According to r²SCAN molecular dynamics, the recoil ejection of Mg from the surface of hydroxylated MgO(111), with 13.1 bridging OH per nm² (Mg atom 2.02 Å below the topmost atom, with 6 Mg-O bonds to the surface, 22.13 eV recoil along the outward surface normal, 0.91 nm² cell, 0 K, single trajectory) has a force on Mg at 85.83 fs (positive back toward the surface) of 0.31 eV/Å.